First-principles data

Within DD-RSH-CAM, Ga$_{In}$ (site 1 of 5) in AlIn$_{5}$P$_{2}$As$_{4}$ (space group #1) (1-in-15 replacement) is found to have a theoretical largest eigenvalue gap in the neighborhood of the Fermi level of 1.036 eV and a theoretical energy separation between the highest filled and lowest empty states of 1.036 eV. A (110) film of Cs2RbScF6 (about 13 Å thick (on the ordered crystal's own axes), with H for the outermost F) was studied in PBEsol, where its theoretical minimum direct band gap equals 3.022 eV.